Calculations on rutile TiO2 with 4 Hf for Ti in 8 formula units (one quasi-random cell, stress-free, space group Cm, the ideal rutile cell's axes a ≤ b) with GGA-PBEsol (remark: not checked against measurements) yield an a of 4.724 Å, a lattice parameter b of 4.724 Å, a c-axis length of 3.083 Å, a Vf.u. of 34.40 Å^3 and a largest departure of a unit-cell angle from 90° of 0.8 degrees.